DFT results

Q: What does SevenNet-l3i5 (machine-learned potential) give for TiCoSi4 (space group R-3m)?
A: The formation energy from the elements is -0.38 eV/atom.

Task: estimate the PET-MAD-S 1.6 (machine-learned potential) result for Cs2HgBr (space group Cmcm).
Answer: formation energy from the elements -1.16 eV/atom

Q: What does PBEsol give for Cd2Ge2AsP3 (space group C2)?
A: The formation energy from the elements is -0.09 eV/atom.

Q: What does rev-vdW-DF2 give for Ti3S5Te (space group P31m)?
A: The formation energy from the elements is -1.34 eV/atom.